DFT (LDA) run on wurtzite ZnSe (P6₃mc, hexagonal) finished: calculated E_gap = 1.29 eV; vs measured: band gap = 2.8 eV (wurtzite)
HSE06@PBE run on Cd₃SeTe₂ (P3m1, trigonal), P = 6 GPa finished: calculated E_gap = 1.22 eV